Calculated properties

Calculations on the gas-phase reaction Ti(OtBu)4 + H2S → Ti(OtBu)3(SH) + tBuOH with PBE0-D3(BJ) (remark: not checked against measurements) yield a molar enthalpy of reaction, Δ_rH_m, at 298 K of 30.7 kJ mol⁻¹ and a reaction entropy ΔSr (298 K, 1 bar) of 43 J/(mol K). With r2SCAN-D4//ωB97X-D3(BJ), we obtain for the gas-phase ligand-exchange reaction MoO₂F₂ + Si₂H₆ → MoH(O)₂F + SiH₃SiH₂F (remark: not checked against measurements) a H(products) − H(reactants) at 298 K of 23.7 kJ mol⁻¹. Calculations on the gas-phase reaction ZnI2 + NH3 → ZnI(NH2) + HI with CCSD(T)//PBE0-D3(BJ) (remark: not checked against measurements) yield a molar enthalpy of reaction, Δ_rH_m, at 298 K of 123.6 kJ mol⁻¹. With ωB97M-V//PBE0-D3(BJ), we obtain for the gas-phase reaction AlMeCl2 + HF → AlFCl2 + CH4 a molar enthalpy of reaction, Δ_rH_m, at 298 K of -159.3 kJ mol⁻¹, a reaction Gibbs free energy at 298 K and 1 bar of -156 kJ mol⁻¹, a reaction Gibbs free energy at 500 K and 1 bar of -154 kJ mol⁻¹ and a reaction Gibbs free energy at 700 K and 1 bar of -152 kJ mol⁻¹. Calculations on the gas-phase reaction P(NHMe)3 → PH(NHMe)2 + HN=CH2 with PBE0-D3(BJ) (remark: not checked against measurements) yield a molar enthalpy of reaction, Δ_rH_m, at 298 K of 138.8 kJ mol⁻¹ and a reaction entropy ΔSr (298 K, 1 bar) of 161 J/(mol K). With r2SCAN-D4//PBE0-D3(BJ), we obtain for the gas-phase reaction CH3N(CH3)CH2CH2NCH2 → CH3N(CH2)CH3 + CH2NCH2 (remark: not checked against measurements) a 298 K enthalpy of reaction of 240.2 kJ mol⁻¹. Calculations on the gas-phase ligand exchange Si(CH3)3(N(CH3)2) + Si2H6 → SiH(CH3)3 + CH3N(CH3)SiH2SiH3 with PBE0-D3(BJ)//ωB97X-D3(BJ) (remark: not checked against measurements) yield a H(products) − H(reactants) at 298 K of 14.9 kJ mol⁻¹. With r2SCAN-D4//ωB97X-D3(BJ), we obtain for the gas-phase reaction WCl5 + cyclo[CH2SiH2CH2SiH2] → W(CH2SiH2CH2SiH2Cl)Cl4 (second reactant: a molecular model of a carbosilane ring of two Si; surface modeled: a low-k organosilicate) (remark: not checked against measurements; strong spin-orbit coupling is left out) a H(products) − H(reactants) at 298 K of -105.3 kJ mol⁻¹. With rev-vdW-DF2//PBE0-D3(BJ), we obtain for the gas-phase reaction Al(EtCp)I2 → AlI2 + EtCp (remark: not checked against measurements) a 298 K enthalpy of reaction of 285.5 kJ mol⁻¹. Calculations on the gas-phase reaction Al(EtCp)Cl2 → Al(EtCp)Cl + Cl with r2SCAN+rVV10//PBE0-D3(BJ) (remark: not checked against measurements) yield a 298 K enthalpy of reaction of 466.5 kJ mol⁻¹. Calculations on the gas-phase protolysis Ru(EtCp)(dmpd) + CH3OH → Ru(CH3O)(dmpd) + EtCpH (EtCpH: 1-ethylcyclopentadiene, dmpd: 2,4-dimethylpentadienyl) with PW6B95-D3(BJ)//ωB97X-D3(BJ) (remark: the same calculation in ωB97M-V missed its lab check on transition metals' reaction enthalpies) yield a H(products) − H(reactants) at 298 K of 212.0 kJ mol⁻¹. With ωB97M-V//PBE0-D3(BJ), we obtain for the gas-phase reaction Mo(NEtMe)5 → MoH(NEtMe)4 + MeN=CHMe (remark: not checked against measurements) a molar enthalpy of reaction, Δ_rH_m, at 298 K of 92.5 kJ mol⁻¹, a reaction Gibbs free energy at 298 K and 1 bar of 33 kJ mol⁻¹, a reaction Gibbs free energy at 500 K and 1 bar of -8 kJ mol⁻¹ and a reaction Gibbs free energy at 700 K and 1 bar of -48 kJ mol⁻¹. With ωB97M-V//ωB97X-D3(BJ), we obtain for the reaction NbF₅(g) + SiH₂Cl₂(g) → Nb(SiHCl₂)F₄(g) + HF(g) (remark: not checked against measurements) a H(products) − H(reactants) at 298 K of 159.6 kJ mol⁻¹, a Gibbs free energy of reaction at 100 °C and 1 bar of 160.3 kJ mol⁻¹, a Gibbs free energy of reaction at 200 °C and 1 bar of 161.1 kJ mol⁻¹, a Gibbs free energy of reaction at 300 °C and 1 bar of 161.8 kJ mol⁻¹ and a Gibbs free energy of reaction at 400 °C and 1 bar of 162.5 kJ mol⁻¹. With ωB97M-V//PBE0-D3(BJ), we obtain for the gas-phase reaction V(NMe2)4 + HF → VF(NMe2)3 + HNMe2 (remark: not checked against measurements) a molar enthalpy of reaction, Δ_rH_m, at 298 K of -79.3 kJ mol⁻¹, a reaction Gibbs free energy at 298 K and 1 bar of -94 kJ mol⁻¹, a reaction Gibbs free energy at 500 K and 1 bar of -104 kJ mol⁻¹ and a reaction Gibbs free energy at 700 K and 1 bar of -114 kJ mol⁻¹. With optB88-vdW//PBE0-D3(BJ), we obtain for the gas-phase reaction AlF2I → AlFI + F (remark: not checked against measurements) a 298 K enthalpy of reaction of 630.6 kJ mol⁻¹. With ωB97M-V//PBE0-D3(BJ), we obtain for the gas-phase reaction ZnH(NH2) → Zn + NH3 (remark: not checked against measurements) a molar enthalpy of reaction, Δ_rH_m, at 298 K of 2.0 kJ mol⁻¹, a reaction Gibbs free energy at 298 K and 1 bar of -26 kJ mol⁻¹, a reaction Gibbs free energy at 500 K and 1 bar of -44 kJ mol⁻¹ and a reaction Gibbs free energy at 700 K and 1 bar of -62 kJ mol⁻¹. With rev-vdW-DF2//PBE0-D3(BJ), we obtain for the gas-phase reaction SiF3N(CH3)2 → SiF3NCH3 + CH3 a 298 K enthalpy of reaction of 363.8 kJ mol⁻¹. With ωB97M-V//PBE0-D3(BJ), we obtain for the gas-phase reaction TiCpCl3 → TiCl3 + Cp (remark: not checked against measurements; unsure, as CCSD(T) disagrees) a 298 K enthalpy of reaction of 289.5 kJ mol⁻¹. With PW6B95-D3(BJ)//ωB97X-D3(BJ), we obtain for the gas-phase oxidative addition Ir(acac) + NH3 → IrH(acac)(NH2) (acac: acetylacetonate) (remark: the same calculation in ωB97M-V missed its lab check on transition metals' reaction enthalpies) a H(products) − H(reactants) at 298 K of -199.3 kJ mol⁻¹. With PBE0-D3(BJ)//ωB97X-D3(BJ), we obtain for the gas-phase reaction SiCl3(CH2CH2CH3) + Si(OSiH3)3 → SiCl2(CH2CH2CH3) + SiCl(OSiH3)3 (second reactant: a molecular model of an E′ centre, which is a threefold Si with an unpaired electron; surface modeled: silica) (remark: not checked against measurements) a H(products) − H(reactants) at 298 K of -31.2 kJ mol⁻¹. Calculations on the gas-phase reaction La(OiPr)3 + H2O → La(OH)(OiPr)2 + iPrOH with CCSD(T)//PBE0-D3(BJ) (remark: not checked against measurements) yield a molar enthalpy of reaction, Δ_rH_m, at 298 K of 11.8 kJ mol⁻¹. With r2SCAN-D4//PBE0-D3(BJ), we obtain for the gas-phase reaction Al(CH3CH(CH2)CH3)2(acac) → Al(CH3C(O)CHC(CH2)O)(CH3CH(CH2)CH3) + CH3CH(CH3)CH3 (acac: acetylacetonate) (remark: not checked against measurements) a 298 K enthalpy of reaction of 100.0 kJ mol⁻¹. Calculations on the gas-phase reaction Hf(CH3)2Cp2 + Si(NH2)4 → Hf(NHSi(NH2)3)(CH3)2Cp + CpH (second reactant: a molecular model of an amino group; surface modeled: silicon nitride) with PBE0-D3(BJ)//ωB97X-D3(BJ) (remark: not checked against measurements; the new group bends back onto the metal, which a surface may not allow) yield a H(products) − H(reactants) at 298 K of 41.0 kJ mol⁻¹. With PBE0-D3(BJ), we obtain for the gas-phase reaction Ti(NiPr2)4 → TiH(NiPr2)3 + iPrN=CMe2 (remark: not checked against measurements) a molar enthalpy of reaction, Δ_rH_m, at 298 K of 114.2 kJ mol⁻¹ and a reaction entropy ΔSr (298 K, 1 bar) of 258 J/(mol K). Calculations on the gas-phase reaction CH3CH2OH + Si(O)(OSiH3)3 → CH2CH2OH + Si(OH)(OSiH3)3 (second reactant: a molecular model of a non-bridging oxygen, which is an Si-O radical; surface modeled: silica) with r2SCAN-D4//ωB97X-D3(BJ) (remark: not checked against measurements) yield a H(products) − H(reactants) at 298 K of -86.5 kJ mol⁻¹. With PW6B95-D3(BJ)//ωB97X-D3(BJ), we obtain for the gas-phase oxidative addition Mo(CH2CHCH2)Cp(CO) + HCl → MoH(CH2CHCH2)CpCl(CO) (remark: the same calculation in ωB97M-V missed its lab check on transition metals' reaction enthalpies; a species has a lower, rearranged form) a H(products) − H(reactants) at 298 K of -121.6 kJ mol⁻¹. With CCSD(T)//PBE0-D3(BJ), we obtain for the gas-phase reaction ZnH2 + H2S → ZnH(SH) + H2 (remark: not checked against measurements) a molar enthalpy of reaction, Δ_rH_m, at 298 K of -85.2 kJ mol⁻¹. With PW6B95-D3(BJ)//ωB97X-D3(BJ), we obtain for the gas-phase protolysis Ni(CH2CHCH2)Cp + N2H4 → Ni(NH2NH)Cp + CH3CHCH2 (remark: the same calculation in ωB97M-V missed its lab check on transition metals' reaction enthalpies) a H(products) − H(reactants) at 298 K of 20.5 kJ mol⁻¹. With ωB97M-V//PBE0-D3(BJ), we obtain for the gas-phase reaction Ga(NEt2)3 + NH3 → Ga(NH2)(NEt2)2 + HNEt2 (remark: not checked against measurements) a molar enthalpy of reaction, Δ_rH_m, at 298 K of -3.3 kJ mol⁻¹, a reaction Gibbs free energy at 298 K and 1 bar of -17 kJ mol⁻¹, a reaction Gibbs free energy at 500 K and 1 bar of -29 kJ mol⁻¹ and a reaction Gibbs free energy at 700 K and 1 bar of -41 kJ mol⁻¹. Calculations on the gas-phase reaction CH3N(CH3)CH2CHNCH3 → HN(CH3)2 + CH3NCCH2 with RPBE//PBE0-D3(BJ) (remark: not checked against measurements) yield a 298 K enthalpy of reaction of 47.8 kJ mol⁻¹. With PBE0-D3(BJ), we obtain for the gas-phase reaction HfCl3(NiPr2) → HfHCl3 + iPrN=CMe2 (remark: not checked against measurements) a molar enthalpy of reaction, Δ_rH_m, at 298 K of 218.5 kJ mol⁻¹ and a reaction entropy ΔSr (298 K, 1 bar) of 197 J/(mol K). With ωB97M(2)//PBE0-D3(BJ), we obtain for the gas-phase reaction In(acac)3 + HF → InF(acac)2 + Hacac (acac: acetylacetonato) (remark: not checked against measurements) a molar enthalpy of reaction, Δ_rH_m, at 298 K of 42.1 kJ mol⁻¹.